DFT results

Calculations on Sr2Cu2TeSeF2 in P4mm, tetragonal with r²SCAN yield an average partial charge on strontium by Bader partitioning of 1.61 e, an average partial charge on copper by Bader partitioning of 0.28 e, an average partial charge on tellurium by Bader partitioning of -0.96 e, an average partial charge on selenium by Bader partitioning of -1.08 e and an average partial charge on fluorine by Bader partitioning of -0.87 e.
With r²SCAN, we obtain for TiPd4Al in C2/m, monoclinic an average partial charge on titanium by Bader partitioning of 1.56 e, an average partial charge on palladium by Bader partitioning of -0.87 e and an average partial charge on aluminum by Bader partitioning of 1.93 e.
Calculations on MnGa2MoO6 in C2/c, monoclinic with r2SCAN+U yield an average partial charge on manganese by Bader partitioning of 1.55 e, an average partial charge on gallium by Bader partitioning of 1.94 e, an average partial charge on molybdenum by Bader partitioning of 2.40 e and an average partial charge on oxygen by Bader partitioning of -1.30 e.
Calculations on Ba2GaSn2 in Amm2, orthorhombic with r²SCAN yield an average partial charge on barium by Bader partitioning of 1.21 e, an average partial charge on gallium by Bader partitioning of -0.56 e and an average partial charge on tin by Bader partitioning of -0.93 e.
Calculations on Ca2PtGe3 in P6/mmm, hexagonal with r²SCAN yield an average partial charge on calcium by Bader partitioning of 1.44 e, an average partial charge on platinum by Bader partitioning of -1.30 e and an average partial charge on germanium by Bader partitioning of -0.52 e.
With r²SCAN, we obtain for LaYFe10 in Pmmm, orthorhombic an average partial charge on lanthanum by Bader partitioning of 1.35 e, an average partial charge on yttrium by Bader partitioning of 1.67 e and an average partial charge on iron by Bader partitioning of -0.30 e.
With r²SCAN, we obtain for Y6Mg5Al in Cmmm, orthorhombic an average partial charge on yttrium by Bader partitioning of 1.09 e, an average partial charge on magnesium by Bader partitioning of -0.80 e and an average partial charge on aluminum by Bader partitioning of -2.54 e.
Calculations on ScMg5Ag6 in Immm, orthorhombic with r²SCAN yield an average partial charge on scandium by Bader partitioning of 1.55 e, an average partial charge on magnesium by Bader partitioning of 1.55 e and an average partial charge on silver by Bader partitioning of -1.55 e.
Calculations on MgNi2 in P63/mmc with r²SCAN yield an average partial charge on magnesium by Bader partitioning of 1.59 e and an average partial charge on nickel by Bader partitioning of -0.79 e.
Calculations on AgTaF6 (silver hexafluorotantalate) in C2/m, monoclinic with r²SCAN yield an average partial charge on silver by Bader partitioning of 0.87 e, an average partial charge on tantalum by Bader partitioning of 3.29 e and an average partial charge on fluorine by Bader partitioning of -0.69 e.
With r²SCAN, we obtain for BiNbO4 (bismuth orthoniobate) in I41/a, tetragonal an average partial charge on bismuth by Bader partitioning of 2.11 e, an average partial charge on niobium by Bader partitioning of 2.76 e and an average partial charge on oxygen by Bader partitioning of -1.22 e.
With r²SCAN, we obtain for Ir7Si in Fm-3m, cubic an average partial charge on iridium by Bader partitioning of -0.15 e and an average partial charge on silicon by Bader partitioning of 1.05 e.
With r²SCAN, we obtain for In4Sn3O12 in P-1, triclinic an average partial charge on indium by Bader partitioning of 2.00 e, an average partial charge on tin by Bader partitioning of 2.56 e and an average partial charge on oxygen by Bader partitioning of -1.31 e.
Calculations on BaCu3 in P63/mmc, hexagonal with r²SCAN yield an average partial charge on barium by Bader partitioning of 1.16 e and an average partial charge on copper by Bader partitioning of -0.39 e.
With r²SCAN, we obtain for ZrCuIn in P63mc an average partial charge on zirconium by Bader partitioning of 1.43 e, an average partial charge on copper by Bader partitioning of -0.82 e and an average partial charge on indium by Bader partitioning of -0.61 e.
Calculations on In5Te in Cmmm, orthorhombic with r²SCAN yield an average partial charge on indium by Bader partitioning of 0.14 e and an average partial charge on tellurium by Bader partitioning of -0.72 e.